* KMgRhF₆ (Imma): r2SCAN meta-GGA distance to the next valence band 0.08 eV
* KTP-type NaTiO(PO₄): r2SCAN meta-GGA volume 13.0 Å³/atom
* Sr₂Au₄Zn₃Si (P4̄m2): r2SCAN meta-GGA volume 20.9 Å³/atom
* Y₈IrIn₂ (C2/m): r2SCAN meta-GGA interband ε2 (0.5 eV) 50, interband ε2 (0.75 eV) 45, interband ε2 (1 eV) 36, interband ε2 (1.25 eV) 28, interband ε2 (1.5 eV) 23, interband ε2 (2 eV) 17
* ZrPd₄In₃ (P4/mmm): r2SCAN meta-GGA states at the Fermi level 0.45 per eV per atom
* NaLa₂IrO₆ (P2₁/c): r2SCAN meta-GGA field gradient Vzz (Na) 0.92 ×10²¹ V/m², field gradient's asymmetry (Na) 0.48, quadrupole coupling size (Na) 2.32 MHz, highest NQR line (Na) 1.20 MHz, field gradient Vzz (La) -11.4 ×10²¹ V/m², field gradient's asymmetry (La) 0.25
* KAgGaF6 (C2): HSE06 hybrid DFT computed band gap 2.71 eV
* K₂IrCl₅·H₂O (Pnma): r2SCAN meta-GGA electrons per atom (filled shells, K 3p) 6.0, band centre from the valence band top (filled shells, K 3p) -12.77 eV, electrons per atom (filled shells, Ir 5d) 7.4, band centre from the valence band top (filled shells, Ir 5d) -2.02 eV, electrons per atom (filled shells, O 2p) 4.9, band centre from the valence band top (filled shells, O 2p) -6.63 eV